When the (100) Ca8Mg2In surface [Imm2] (d_slab = 8.2 Å) is calculated with DFT-PBEsol, the density of states within about 0.2 eV of the Fermi energy is 1.064 states/eV per atom. We ran DFT (LDA) on the (11-20) AuInSn2 surface [R3m] (d_slab = 8.7 Å) (remark: doubtful) and found that its density of states within about 0.2 eV of the Fermi energy is 0.382 states/eV per atom. When marcasite-type ruthenium dinitride is calculated with hybrid DFT (HSE06), the density of states within about 0.2 eV of the Fermi energy is 0.216 states/eV per atom. When the (10-10) surface of Pd6SiSb2 [P-62m] (12.1 Å film) is calculated with DFT (LDA), the density of states within about 0.2 eV of the Fermi energy is 0.254 states/eV per atom.